* NH2(ads) on Mo(110) precovered with cyclopentadienyl (Cp) groups at 1.7 per nm², slab cell with a surface area of 1.75 nm²: r²SCAN+rVV10//rev-vdW-DF2 (remark: the same calculation in rev-vdW-DF2 missed its lab check on clean surfaces; the clean surface's cell may differ in width) shift in adsorption energy vs. the clean surface (positive if weaker) 0.08 eV